DFT results

DFT-r2SCAN run on L12 TaIr3 (Pm-3m), Rh substituting for Ir, 1 in 24 finished: substitution energy = 0.1 eV
PET-OMat-S+D3(BJ) (machine-learned potential) run on In5AlP4Sb2 (P1), Sn dopant on an In site (SnIn) (site 1 of 5), 1/20 substitution finished: substitution energy = 0.1 eV
DFT-HSE06 run on Cs2TeO3 (P3), Bi substituting for Te, 1 in 6 (remark: doubtful: it includes the strain energy of another functional's geometry) finished: substitution energy = 2.5 eV
optPBE-vdW run on Ba2Ir3O9 (I23), F dopant on an O site (FO) (site 1 of 2), 1/18 substitution (remark: doubtful: it includes the strain energy of another functional's geometry) finished: substitution energy = -1.1 eV
DFT-PBEsol run on MoP2 (Cmc2_1), Rh dopant on a Mo site (RhMo), 1/12 substitution finished: substitution energy = 1.2 eV
DFT-PBEsol run on rhombohedral Sb, Zr substitutional (ZrSb), 1/54 substitution finished: substitution energy = 0.3 eV
DFT-r2SCAN run on NiTiO3 (R3c), F substituting for O, 1 in 24 (remark: not the ground state) finished: substitution energy = 0.3 eV
DFT-HSE06 run on PuOsB4 (Cmmm), Ru substituting for Os, 1 in 4 (remark: not the ground state; doubtful: it includes the strain energy of another functional's geometry) finished: substitution energy = -0.4 eV
DFT-HSE06 run on ScGa2Al3N6 (P3m1), P dopant on a N site (PN) (site 4 of 6), 1/18 substitution finished: substitution energy = 2.7 eV
DFT-r2SCAN run on HfTi5N4O6 (Cm), V substituting for Ti (site 2 of 5), 1 in 15 finished: substitution energy = 2.2 eV
MACE-MPA-0 (machine-learned potential) run on chalcopyrite MgSiAs2, Mn dopant on a Si site (MnSi), 1/8 substitution finished: substitution energy = 1.1 eV
DFT-r2SCAN run on isoferroplatinum (FePt3), Si dopant on a Fe site (SiFe), 1/8 substitution (remark: not the ground state) finished: substitution energy = 0.0 eV
SevenNet-0 (machine-learned potential) run on MgHfZn2 (Fm-3m), Li dopant on a Mg site (LiMg), 1/8 substitution finished: substitution energy = 0.2 eV
DFT-HSE06 run on HfPtSi (Pnma), Sn dopant on a Pt site (SnPt), 1/8 substitution (remark: doubtful: it includes the strain energy of another functional's geometry) finished: substitution energy = 4.4 eV
r²SCAN+D3(BJ)+SOC run on TaMoN (P4/nmm), Se substituting for N, 1 in 8 finished: substitution energy = 5.5 eV
DFT-PBEsol run on ordered W0.5Mo0.5Al5 (P312), Zn dopant on an Al site (ZnAl) (site 1 of 5), 1/30 substitution finished: substitution energy = 0.5 eV
DFT-PBEsol run on CaRh2GaGe (I4mm), Zn substituting for Ga, 1 in 5 finished: substitution energy = 0.9 eV
PET-MAD-S 1.6 (machine-learned potential) run on SrIrIn2 (Cmcm), Ba dopant on a Sr site (BaSr), 1/8 substitution finished: substitution energy = 0.2 eV
optB88-vdW run on Hf3N (R-3c), Zr substituting for Hf, 1 in 24 (remark: doubtful: it includes the strain energy of another functional's geometry) finished: substitution energy = 0.1 eV
DFT-HSE06 run on V6IrGe (Pm-3), Zn dopant on a Ge site (Zn_Ge), 1/4 substitution finished: substitution energy = 1.5 eV
rev-vdW-DF2 run on Hf3Ge2 (P4/mbm), Na dopant on a Hf site (NaHf) (4-fold site), 1/18 substitution (remark: doubtful: it includes the strain energy of another functional's geometry) finished: substitution energy = 2.2 eV
DFT-r2SCAN run on CaHf4S8 (R-3m), Nb dopant on a Hf site (NbHf) (site 1 of 2), 1/8 substitution (remark: doubtful) finished: substitution energy = 1.7 eV
DFT-HSE06 run on CaPt7Bi2P2 (I4/mmm), Ni dopant on a Pt site (NiPt) (12-fold site), 1/14 substitution finished: substitution energy = 1.1 eV
DFT-PBEsol run on ZrS (I41md), W substituting for Zr, 1 in 18 finished: substitution energy = 3.9 eV
DFT (LDA) run on CaGa4O7 (C2/c), Ru dopant on a Ga site (RuGa) (site 2 of 2), 1/16 substitution (remark: doubtful: it includes the strain energy of another functional's geometry) finished: substitution energy = 5.6 eV
DFT (LDA) run on Sc3Al2N5 (R-3m), S substituting for N (site 3 of 3), 1 in 20 (remark: doubtful: it includes the strain energy of another functional's geometry) finished: substitution energy = 2.2 eV
DFT-r2SCAN run on pyrochlore Y2V2O7, Mo dopant on an Y site (Mo_Y), 1/8 substitution finished: substitution energy = 6.3 eV
optB86b-vdW run on CeMo2CSi2 (P4/mmm), Ga dopant on a Si site (GaSi), 1/8 substitution (remark: doubtful: it includes the strain energy of another functional's geometry) finished: substitution energy = 0.4 eV
DFT-PBEsol run on YSc3Cu4 (P4/mmm), Zr dopant on a Sc site (ZrSc) (site 3 of 3), 1/12 substitution finished: substitution energy = 0.3 eV
DFT-r2SCAN run on chalcopyrite ZnGeAs2, Re dopant on a Zn site (ReZn), 1/8 substitution finished: substitution energy = 2.8 eV
DFT-r2SCAN run on CoAg2Al2 (R3m), Ni dopant on a Co site (NiCo), 1/7 substitution finished: substitution energy = -0.3 eV
r²SCAN+rVV10 run on ordered HfS1.25Se0.75 (P3m1), Sc dopant on a Hf site (ScHf) (site 2 of 4), 1/12 substitution finished: substitution energy = 0.4 eV